PBEsol+D3(BJ) run on LuCuSi (space group P6₃/mmc) (remark: doubtful: it includes the strain energy of another functional's geometry) finished: heat of formation = -0.68 eV per atom
WC run on CaLa₂Hg₃ (space group P4/mmm) finished: V/N = 26.6 Å^3/atom
HSEsol run on NiPbO3 (space group R-3) finished: C33 = 8.07 GPa, C44 = 7.44 GPa, Poisson's ratio (Voigt–Reuss–Hill average) = 0.211, longitudinal wave velocity of the polycrystalline aggregate = 2.908 km/s, isotropic aggregate VS = 1.761 km/s, Debye temperature from elastic constants = 235.3 K
DFT (PBEsol) run on Ga₃AlN₂P₂ (space group Cm), +0.75% uniaxial strain along [010] finished: softest optical mode frequency at q = 0 (negative if unstable) = 77.86 1/cm
DFT (PBEsol) run on CsRbH₂I₄ (space group I422) finished: V/N = 38.8 Å^3/atom
DFT (LDA) run on RaInO6I (space group P312) finished: K0 = 90 GPa
vdW-DF-C09 run on CaLaAuCu (space group P3m1) finished: heat of formation = -0.26 eV per atom
r2SCAN+D4 run on MgHgZn₂Te₄ (space group P4̄m2) finished: orientationally averaged effective hole mass (harmonic average) = 0.240 m_e